DFT results

In2GaAl3P6 in Pm, neutral vacancy on the P sublattice (VP) (next to 3 Al and 1 Ga), 24 atoms/cell by HSE -> calculated widest gap near the Fermi level 0.415 eV, calculated gap between filled and empty levels 0.000 eV
YPt2GaGe(100) surface in P4/nmm, 8.3 Å thick layer by r²SCAN -> surface energy 1.26 J/m2
ordered TiGe0.5Si1.5(110) surface in Pmm2, 4.5 Å thick layer by r²SCAN+D3(BJ)+SOC -> surface energy 1.60 J/m2
NaCd2InS4(100) surface in I-42m, 12.1 Å thick layer by HISS -> ionization potential 6.93 eV
Sc2Se3, Y substituting for Sc in a sheet, 1 in 14 by r²SCAN -> electron affinity 4.82 eV
AsP3 in Cm, two-dimensional structure, 3L by DFT-LDA (remark: doubtful) -> ionization potential 5.64 eV
AgCo4MnSe8 in F-43m by GGA-PBEsol -> magnetic moment 0.29 μB/atom
Sb10Se3 in R-3m, S dopant on a Se site (SSe) (6-fold site), 1 out of 12 by DFT-LDA -> density of states within about 0.4 eV of the Fermi level 0.160 states/eV per atom
LaPtRhGe2 in P4/nmm, (100) surface, 6.4 Å film by BEEF-vdW -> work function 4.14 eV
A15 V3Pd in Pm-3n, Nb dopant on a vanadium site (Nb_V), 1 out of 24 by GGA-PBEsol -> substitution energy 0.20 eV
ScPt5Pd2 in C2/m, Au dopant on a Pt site (AuPt) (next to 8 Pt and 4 Sc), 1 out of 20 by HSE -> substitution energy 0.76 eV
MgCrO3 in R-3 by PBEsol+DMFT -> largest lasting moment of a d shell in the paramagnet 1.935 μB, largest instantaneous moment of a d shell 2.313 μB
PtGaSi in P4/nmm, neutral Ga on the Si site (GaSi), 24 atoms/cell by r²SCAN+D3(BJ)-ATM -> density of states within about 0.4 eV of the Fermi level 0.330 states/eV per atom
LaAgAl4Ge2(10-10) surface in R-3m, 3.7 Å thick layer by HSE -> work function 4.25 eV
ZnGa4Al5 in P2/m by PET-OMat-S (machine-learned potential) (remark: without LO-TO splitting) -> highest zone-center phonon 216 cm-1
Sc4As3Se in Pm-3m by HSE -> density of states within about 0.4 eV of the Fermi level 0.195 states/eV per atom, shear modulus (Hill average) 63.67 GPa, Young's modulus (Hill average) 155.8 GPa, elastic constant C11 209.9 GPa, elastic constant C12 35.88 GPa, elastic constant C44 51.56 GPa